First-principles data

Within PET-OMat-S (machine-learned potential), HfV4Mo (space group Cmmm) is found to have an E_f of 0.05 eV/atom.
Within DFT-r2SCAN, Na2Ta2Se3S (space group P3m1) is found to have a polycrystalline shear modulus in the Voigt-Reuss-Hill approximation of 49.62 GPa, a Young's modulus E in the Hill approximation of 122.2 GPa, a C11 of 159.7 GPa, a C12 of 45.26 GPa and a C13 of 36.93 GPa.